Calculated properties

compound & system & method & remark & shortest bond from adsorbate H to surface Zr [angstrom] & largest Δd(B-H) on adsorption [angstrom] \\
\hline
B$_2$H$_6$/hydroxylated m-ZrO$_2$($\bar{1}$11), bridging OH density 4.5 nm⁻² & coverage 0.75 per nm², intact & r²SCAN+rVV10 & at best metastable, as a reacted form is lower in r2SCAN+rVV10 & 2.49 & 0.017 \\